Calculated properties

Q: What does HSE06 ΔSCF on r2SCAN+rVV10 geometries give for a C atom (in a molecule with no bond to the surface; bonded to H, C and N; 1.4 Å below the adsorbate-free surface's top heavy atom) of intact adsorbed imidazole on amorphous SiO2 with 4.1 Si-CH3 per nm² (coverage 0.69 per nm²) (remark: not checked against measurements; one small patch, and a learned potential made the glass)?
A: The core-level C 1s binding-energy shift (relative to C bonded to H, C and N in gaseous imidazole, 1.37 and 1.37 Å from its heavy neighbours) is -1.42 eV.